PBE+D3(BJ) gives ZnMg<sub>2</sub>Si<sub>3</sub>N<sub>6</sub> (Cm, monoclinic) an average bond length from Zn to its 4 closest atoms of 1.997 Å and an average bond length from Mg to its 4 closest atoms of 1.993 Å.

PBEsol predicts that Be2ZnCdO4 (Pm) has an average bond length from Zn to its 4 closest atoms of 2.009 Å and an average bond length from Cd to its 4 closest atoms of 2.154 Å.